At the harmonic transition-state theory on r²SCAN+rVV10//rev-vdW-DF2 level, the dissociation of adsorbed (CH3)3CNH2 into CH3C(CH2)(CH3)NH2* and H* on Ru(0001) bearing 1.3 hexafluoroacetylacetonate per nm² (1.59 nm² cell, hfac: hexafluoroacetylacetonate) (remark: the same calculation in rev-vdW-DF2 missed its lab check on clean surfaces' barriers; may be too fast, as any rise to the separated fragments isn't counted) shows a log10 of the forward rate constant in s⁻¹ (200 °C) of 8.6, a log10 of the forward rate constant in s⁻¹ (300 °C) of 9.3 and a log10 of the forward rate constant in s⁻¹ (400 °C) of 9.8. At the harmonic transition-state theory on rev-vdW-DF2 level, the reaction Co(Me-amd)2* → Co(Me-amd)* + Me-amd* on Co/Si-terminated CoSi(100) precovered with 14.1 Si per nm² (1.56 nm² cell, Me-amd: N,N'-dimethylacetamidinate) (remark: this method missed its lab check on clean surfaces' barriers; the surface itself rearranges; the barrier may be far too high, as the path may not begin at the reactant's lowest pose; the saddle is mainly another motion than the bond's breaking; may be too fast, as any rise to the separated fragments isn't counted; DFT didn't follow the whole path) shows a log10 of the forward rate constant in s⁻¹ (200 °C) of -0.6, a log10 of the forward rate constant in s⁻¹ (300 °C) of 1.4 and a log10 of the forward rate constant in s⁻¹ (400 °C) of 2.9. According to harmonic transition-state theory on rev-vdW-DF2, the reaction Co(Me-amd)2* → Co(Me-amd)* + Me-amd* on Si-terminated CoSi2(111) precovered with 8.1 Cl per nm² (1.49 nm² cell, Me-amd: N,N'-dimethylacetamidinate) (remark: this method missed its lab check on clean surfaces' barriers; the surface itself rearranges; includes a transfer of charge that depends on the cell, and is probably overstated; the layer rearranges into a higher form than its reference, and a lower one may exist; only an estimate, as no saddle converged; may be too fast, as any rise to the separated fragments isn't counted) has a log10 of the forward rate constant in s⁻¹ (200 °C) of -22.0, a log10 of the forward rate constant in s⁻¹ (300 °C) of -16.3 and a log10 of the forward rate constant in s⁻¹ (400 °C) of -12.4. At the harmonic transition-state theory on r²SCAN+rVV10//rev-vdW-DF2 level, the reaction Al(CH3CH(CH2)CH3)3* → Al(CH3CH(CH2)CH3)2* + CH3CH(CH2)CH3* on Al-terminated θ-CuAl2(001) precovered with 1.6 Me-amd per nm² (1.83 nm² cell, Me-amd: N,N'-dimethylacetamidinate) (remark: the same calculation in rev-vdW-DF2 missed its lab check on clean surfaces' barriers; may be too fast, as any rise to the separated fragments isn't counted) shows a log10 of the forward rate constant in s⁻¹ (200 °C) of 10.6, a log10 of the forward rate constant in s⁻¹ (300 °C) of 10.8, a log10 of the forward rate constant in s⁻¹ (400 °C) of 11.0 and a log10 of the reaction probability per collision from the gas (300 °C, if the layer doesn't block it) of 0.0. At the harmonic transition-state theory on RPBE//rev-vdW-DF2 level, Cl loss from SiHCl3* to give SiHCl2* and Cl* on the Si-terminated (112) facet of tetragonal-phase WSi2 already covered by 8.0 Cl adatoms per nm² (1.24 nm² cell) (remark: the surface itself rearranges; the layer rearranges into a lower form than its reference; the layer has a lower arrangement that the search missed; counts from the reactant's rearranged layer; the top may be too high, as its layer is in a higher form than the reactant's; may include a further rebuilding of the surface; the reactant is unbound in this method, so this means little) shows a log10 of the forward rate constant in s⁻¹ (200 °C) of -39.3, a log10 of the forward rate constant in s⁻¹ (300 °C) of -30.3 and a log10 of the forward rate constant in s⁻¹ (400 °C) of -24.1. According to harmonic transition-state theory on RPBE//rev-vdW-DF2, ring opening of adsorbed cyclo[CCCCHCH] to adsorbed CCHCHCC on the mixed Si/Ti-terminated Ti5Si3(0001) surface (remark: the program warned about an electronic state) has a log10 of the forward rate constant in s⁻¹ (200 °C) of -0.5, a log10 of the forward rate constant in s⁻¹ (300 °C) of 1.9, a log10 of the forward rate constant in s⁻¹ (400 °C) of 3.7 and a log10 of the backward rate constant in s⁻¹ (300 °C) of 8.9. According to harmonic transition-state theory on optB88-vdW//rev-vdW-DF2, the surface reaction MoO2Br2_ads → MoOBr2_ads + O_ads on Mo(110) with 23.2 × 10¹⁴ cm⁻² of preadsorbed B (1.12 nm² cell) (remark: the same calculation in rev-vdW-DF2 missed its lab check on clean surfaces' barriers; a ligand has nearly left the adsorbed molecule; may be too fast, as any rise to the separated fragments isn't counted) has a log10 of the forward rate constant in s⁻¹ (200 °C) of 9.8, a log10 of the forward rate constant in s⁻¹ (300 °C) of 10.3 and a log10 of the forward rate constant in s⁻¹ (400 °C) of 10.7. According to harmonic transition-state theory on optB88-vdW//rev-vdW-DF2, the Br-transfer step from adsorbed SiBrCH3 to the W(110) surface, SiBrCH3* → SiCH3* + Br* (remark: the same calculation in rev-vdW-DF2 missed its lab check on barriers; no saddle, as the path falls straight to the products) has a log10 of the forward rate constant in s⁻¹ (200 °C) of 12.1, a log10 of the forward rate constant in s⁻¹ (300 °C) of 12.4, a log10 of the forward rate constant in s⁻¹ (400 °C) of 12.5 and a log10 of the backward rate constant in s⁻¹ (300 °C, per site at unit coverages) of -22.3. According to harmonic transition-state theory on optB88-vdW//rev-vdW-DF2, AlBrCl2* dissociation to AlBrCl* + Cl* on the (110) face of Al-terminated D0₂₃ (ZrAl3-type) ZrAl3 (remark: the same calculation in rev-vdW-DF2 missed its lab check on barriers) has a log10 of the forward rate constant in s⁻¹ (200 °C) of 11.5, a log10 of the forward rate constant in s⁻¹ (300 °C) of 11.7, a log10 of the forward rate constant in s⁻¹ (400 °C) of 11.9, a log10 of the backward rate constant in s⁻¹ (300 °C, per site at unit coverages) of 11.2 and a log10 of the reaction probability per collision from the gas (300 °C) of 0.0. At the harmonic transition-state theory on RPBE//rev-vdW-DF2 level, the reaction IrO(MeCp)* → IrO* + (MeCp)* on Ir(111) (remark: an adsorbate's ring lies on the surface, and has nearly left its metal; the path may rise further; only an estimate, as no saddle converged) shows a log10 of the forward rate constant in s⁻¹ (200 °C) of 7.8, a log10 of the forward rate constant in s⁻¹ (300 °C) of 8.9 and a log10 of the forward rate constant in s⁻¹ (400 °C) of 9.8. According to harmonic transition-state theory on RPBE//rev-vdW-DF2, Hf(N(CH3)2)_ads + H_ads → Hf_ads + HN(CH3)2_ads on a HfN(100) slab with a mixed Hf/N top layer (remark: the saddle is only one stage's, and another may be higher; DFT didn't follow the whole path) has a log10 of the forward rate constant in s⁻¹ (200 °C, per site at unit coverages) of -7.9, a log10 of the forward rate constant in s⁻¹ (300 °C, per site at unit coverages) of -4.2, a log10 of the forward rate constant in s⁻¹ (400 °C, per site at unit coverages) of -1.6 and a log10 of the backward rate constant in s⁻¹ (300 °C, per site at unit coverages) of 8.7. At the harmonic transition-state theory on optB88-vdW//rev-vdW-DF2 level, scission of surface-bound CNH2 into surface-bound NH2 and a carbon adatom on the Si termination of Mo5Si3(110) (remark: the same calculation in rev-vdW-DF2 missed its lab check on barriers) shows a log10 of the forward rate constant in s⁻¹ (200 °C) of -5.5, a log10 of the forward rate constant in s⁻¹ (300 °C) of -2.3, a log10 of the forward rate constant in s⁻¹ (400 °C) of 0.0 and a log10 of the backward rate constant in s⁻¹ (300 °C, per site at unit coverages) of -1.8. According to harmonic transition-state theory on rev-vdW-DF2, the reaction Al(CH3CH(CH2)CH3)3* → Al(CH3CH(CH2)CH3)2* + CH3CH(CH2)CH3* on Al/Sc-terminated Al3Sc(111) precovered with 2.0 Me-amd per nm² (2.03 nm² cell, Me-amd: N,N'-dimethylacetamidinate) (remark: this method missed its lab check on clean surfaces' barriers; the layer rearranges into a higher form than its reference, and a lower one may exist; may be too fast, as any rise to the separated fragments isn't counted) has a log10 of the forward rate constant in s⁻¹ (200 °C) of 7.0, a log10 of the forward rate constant in s⁻¹ (300 °C) of 7.9, a log10 of the forward rate constant in s⁻¹ (400 °C) of 8.5 and a log10 of the reaction probability per collision from the gas (300 °C, if the layer doesn't block it) of -6.0. At the harmonic transition-state theory on optB88-vdW//rev-vdW-DF2 level, the reaction Ni(CH2CHCH2)(Cp)* → Ni(CH2CHCH)(Cp)* + H* on Al/Ni-terminated NiAl(110) precovered with 4.3 C2H5 per nm² (0.94 nm² cell) (remark: the same calculation in rev-vdW-DF2 missed its lab check on clean surfaces' barriers; the layer rearranges into a higher form than its reference, and a lower one may exist; may be too fast, as any rise to the separated fragments isn't counted) shows a log10 of the forward rate constant in s⁻¹ (200 °C) of -2.2, a log10 of the forward rate constant in s⁻¹ (300 °C) of 0.3, a log10 of the forward rate constant in s⁻¹ (400 °C) of 2.1 and a log10 of the reaction probability per collision from the gas (300 °C, if the layer doesn't block it) of -12.9. At the harmonic transition-state theory on optB88-vdW//rev-vdW-DF2 level, the H-transfer step from adsorbed CHOH to the Rh(100) surface, CHOH* → COH* + H* (remark: the same calculation in rev-vdW-DF2 missed its lab check on barriers) shows a log10 of the forward rate constant in s⁻¹ (200 °C) of 10.7, a log10 of the forward rate constant in s⁻¹ (300 °C) of 11.1, a log10 of the forward rate constant in s⁻¹ (400 °C) of 11.4 and a log10 of the backward rate constant in s⁻¹ (300 °C, per site at unit coverages) of 3.8. According to harmonic transition-state theory on rev-vdW-DF2, the dissociation of adsorbed Co(CO)3(NO) into adsorbed Co(CO)3 and NO on mixed Al/Co-terminated CoAl(110) precovered with 14.3 aluminum atoms per nm² (0.91 nm² cell) (remark: this method missed its lab check on clean surfaces' barriers; the surface itself rearranges; the layer rearranges into a lower form than its reference; an adsorbed state may be short-lived; only an estimate, as no saddle converged; may be too fast, as any rise to the separated fragments isn't counted) has a log10 of the forward rate constant in s⁻¹ (200 °C) of 8.9, a log10 of the forward rate constant in s⁻¹ (300 °C) of 9.6 and a log10 of the forward rate constant in s⁻¹ (400 °C) of 10.1. According to harmonic transition-state theory on RPBE//rev-vdW-DF2, scission of surface-bound RuCl(CO)3 into surface-bound RuCl(CO)2 and CO on the Al/Ru termination of RuAl(110) has a log10 of the forward rate constant in s⁻¹ (200 °C) of 13.0, a log10 of the forward rate constant in s⁻¹ (300 °C) of 13.1, a log10 of the forward rate constant in s⁻¹ (400 °C) of 13.1 and a log10 of the backward rate constant in s⁻¹ (300 °C, per site at unit coverages) of 7.4. According to harmonic transition-state theory on r²SCAN+rVV10//rev-vdW-DF2, the reaction Ni(iPr-amd)2* + H* → Ni(iPr-amd)* + HiPr-amd* on Al-terminated Ni2Al3(10-11) (HiPr-amd: N,N'-diisopropylacetamidine, iPr-amd: N,N'-diisopropylacetamidinate) (remark: the same calculation in rev-vdW-DF2 missed its lab check on barriers; the barrier may be far too high, as the path may not begin at the reactant's lowest pose) has a log10 of the forward rate constant in s⁻¹ (200 °C, per site at unit coverages) of -5.8, a log10 of the forward rate constant in s⁻¹ (300 °C, per site at unit coverages) of -2.4, a log10 of the forward rate constant in s⁻¹ (400 °C, per site at unit coverages) of 0.0 and a log10 of the backward rate constant in s⁻¹ (300 °C, per site at unit coverages) of -8.0. According to harmonic transition-state theory on rev-vdW-DF2, the elementary step SiH4* → SiH3* + H* on Mo3Si(110) (Si termination) with CO pre-adsorbed at 3.0 per nm² (1.35 nm² cell) (remark: this method missed its lab check on clean surfaces' barriers) has a log10 of the forward rate constant in s⁻¹ (200 °C) of 11.7, a log10 of the forward rate constant in s⁻¹ (300 °C) of 12.0, a log10 of the forward rate constant in s⁻¹ (400 °C) of 12.2, a log10 of the backward rate constant in s⁻¹ (300 °C, per site at unit coverages) of 12.5 and a log10 of the reaction probability per collision from the gas (300 °C, if the layer doesn't block it) of 0.0. At the harmonic transition-state theory on r²SCAN+rVV10//rev-vdW-DF2 level, Si3H8(ad) → SiH3SiHSiH3(ad) + H(ad) on RuSi(110) (CsCl prototype, Ru/Si-terminated) with CO precoverage 6.2 nm⁻² (0.97 nm² cell) (remark: the same calculation in rev-vdW-DF2 missed its lab check on clean surfaces' barriers; it may split as it lands; the barrier may be too high, as the path starts above the reactants' lowest state) shows a log10 of the forward rate constant in s⁻¹ (200 °C) of 3.7, a log10 of the forward rate constant in s⁻¹ (300 °C) of 5.3 and a log10 of the forward rate constant in s⁻¹ (400 °C) of 6.5. According to harmonic transition-state theory on optB88-vdW//rev-vdW-DF2, the H-transfer step from adsorbed Ni(C2H5)Cl to the Ni(111) surface, Ni(C2H5)Cl* → Ni(C2H4)Cl* + H* (remark: the same calculation in rev-vdW-DF2 missed its lab check on barriers) has a log10 of the forward rate constant in s⁻¹ (200 °C) of 6.4, a log10 of the forward rate constant in s⁻¹ (300 °C) of 7.5, a log10 of the forward rate constant in s⁻¹ (400 °C) of 8.2 and a log10 of the backward rate constant in s⁻¹ (300 °C, per site at unit coverages) of 4.2. At the harmonic transition-state theory on rev-vdW-DF2 level, bond scission in SiH3Cl* yielding SiH2Cl* + H* on Si-terminated NiSi2(111) after adsorption of an additional 15.6 Si atoms nm⁻² (1.15 nm² cell) (remark: this method missed its lab check on clean surfaces' barriers) shows a log10 of the forward rate constant in s⁻¹ (200 °C) of 4.1, a log10 of the forward rate constant in s⁻¹ (300 °C) of 5.4, a log10 of the forward rate constant in s⁻¹ (400 °C) of 6.3 and a log10 of the reaction probability per collision from the gas (300 °C) of -7.3. According to harmonic transition-state theory on rev-vdW-DF2, the reaction Al(CH3)* → Al* + CH3* on Al-terminated γ-TiAl(110) precovered with 11.0 C per nm² (1.37 nm² cell) (remark: this method missed its lab check on clean surfaces' barriers; the surface itself rearranges; the layer rearranges into a lower form than its reference; the layer has a lower arrangement that the search missed; the saddle has no imaginary mode on a rigid slab; counts from the reactant's rearranged layer; may include a further rebuilding of the surface; may be too fast, as any rise to the separated fragments isn't counted) has a log10 of the forward rate constant in s⁻¹ (200 °C) of 0.6, a log10 of the forward rate constant in s⁻¹ (300 °C) of 2.6 and a log10 of the forward rate constant in s⁻¹ (400 °C) of 4.0. At the harmonic transition-state theory on RPBE//rev-vdW-DF2 level, the reaction AlCpI2* → AlI2* + (Cp)* on Al/Ir-terminated IrAl(110) (remark: an adsorbate's ring lies on the surface, and has nearly left its metal; further bonds break past the saddle) shows a log10 of the forward rate constant in s⁻¹ (200 °C) of 5.9, a log10 of the forward rate constant in s⁻¹ (300 °C) of 7.2 and a log10 of the forward rate constant in s⁻¹ (400 °C) of 8.1. According to harmonic transition-state theory on rev-vdW-DF2, the reaction Co(tmeda)* + O* → Co(CH3N(CH3)CH2CHN(CH3)CH3)* + OH* on Co(0001) (tmeda: tetramethylethylenediamine) (remark: this method missed its lab check on barriers) has a log10 of the forward rate constant in s⁻¹ (200 °C, per site at unit coverages) of -4.5, a log10 of the forward rate constant in s⁻¹ (300 °C, per site at unit coverages) of -1.5, a log10 of the forward rate constant in s⁻¹ (400 °C, per site at unit coverages) of 0.7 and a log10 of the backward rate constant in s⁻¹ (300 °C, per site at unit coverages) of 4.7. According to harmonic transition-state theory on rev-vdW-DF2, N2H4* + Br* → NH2NH* + HBr* on the Mo/N-terminated β-Mo2N(001) surface (remark: this method missed its lab check on barriers; a lower minimum lies just before the saddle; no saddle, and the path may rise further) has a log10 of the forward rate constant in s⁻¹ (200 °C, per site at unit coverages) of -4.0, a log10 of the forward rate constant in s⁻¹ (300 °C, per site at unit coverages) of -0.9 and a log10 of the forward rate constant in s⁻¹ (400 °C, per site at unit coverages) of 1.4. According to harmonic transition-state theory on RPBE//rev-vdW-DF2, the reaction Ni(dmap)2* → Ni(CH3N(CH3)CH2C(CH3)O)(dmap)* + H* on Ni/Si-terminated NiSi(111) precovered with 1.3 dmap per nm² (1.54 nm² cell, dmap: 1-dimethylamino-2-propoxide) (remark: the barrier may be far too high, as the path may not begin at the reactant's lowest pose; may be too fast, as any rise to the separated fragments isn't counted) has a log10 of the forward rate constant in s⁻¹ (200 °C) of -5.9, a log10 of the forward rate constant in s⁻¹ (300 °C) of -2.2, a log10 of the forward rate constant in s⁻¹ (400 °C) of 0.4 and a log10 of the reaction probability per collision from the gas (300 °C, if the layer doesn't block it) of -2.2. According to harmonic transition-state theory on r²SCAN+rVV10//rev-vdW-DF2, the reaction Mo(C6H6)* → Mo* + C6H6* on Mo/Si-terminated tetragonal MoSi2(110) (remark: the same calculation in rev-vdW-DF2 missed its lab check on barriers) has a log10 of the forward rate constant in s⁻¹ (200 °C) of -9.4, a log10 of the forward rate constant in s⁻¹ (300 °C) of -5.3, a log10 of the forward rate constant in s⁻¹ (400 °C) of -2.5 and a log10 of the backward rate constant in s⁻¹ (300 °C, per site at unit coverages) of 10.7. At the harmonic transition-state theory on rev-vdW-DF2 level, the reaction SiH3Cl* → SiH3* + Cl* on Ni-terminated δ-Ni2Si(100) (axes b < a < c) precovered with 2.9 CH2CHCH2 per nm² (1.05 nm² cell) (remark: this method missed its lab check on clean surfaces' barriers; the layer rearranges into a higher form than its reference, and a lower one may exist; the barrier may be too high, as the path starts above the reactants' lowest state; the barrier may be too low, as DFT didn't follow the whole path) shows a log10 of the forward rate constant in s⁻¹ (200 °C) of 2.7, a log10 of the forward rate constant in s⁻¹ (300 °C) of 4.4, a log10 of the forward rate constant in s⁻¹ (400 °C) of 5.6 and a log10 of the backward rate constant in s⁻¹ (300 °C, per site at unit coverages) of 2.1. At the harmonic transition-state theory on optB88-vdW//rev-vdW-DF2 level, the reaction NbF5* → NbF4* + F* on Si-terminated NbSi2(10-12) precovered with 13.7 Si per nm² (1.53 nm² cell) (remark: the same calculation in rev-vdW-DF2 missed its lab check on clean surfaces' barriers; a ligand has nearly left the adsorbed molecule; the layer has a lower arrangement that the search missed; may be too fast, as any rise to the separated fragments isn't counted) shows a log10 of the forward rate constant in s⁻¹ (200 °C) of 12.2, a log10 of the forward rate constant in s⁻¹ (300 °C) of 12.2 and a log10 of the forward rate constant in s⁻¹ (400 °C) of 12.3. At the harmonic transition-state theory on RPBE//rev-vdW-DF2 level, H loss from N(CH3)2* to give CH3NCH2* and H* on the Al-terminated (110) facet of Al3Ti already carrying 11.4 C adatoms per nm² (1.4 nm² cell) (remark: the surface itself rearranges; an adsorbed state may be short-lived; the barrier may be too high, as the path starts above the reactants' lowest state; may include a further rebuilding of the surface) shows a log10 of the forward rate constant in s⁻¹ (200 °C) of 2.2, a log10 of the forward rate constant in s⁻¹ (300 °C) of 4.2 and a log10 of the forward rate constant in s⁻¹ (400 °C) of 5.6. At the harmonic transition-state theory on RPBE//rev-vdW-DF2 level, the reaction Al(acac)I* → Al(acac)* + I* on Al/Cu-terminated η2-CuAl(001) (axes b < c < a) (acac: acetylacetonate) shows a log10 of the forward rate constant in s⁻¹ (200 °C) of 5.6, a log10 of the forward rate constant in s⁻¹ (300 °C) of 6.8, a log10 of the forward rate constant in s⁻¹ (400 °C) of 7.6 and a log10 of the backward rate constant in s⁻¹ (300 °C, per site at unit coverages) of 10.8.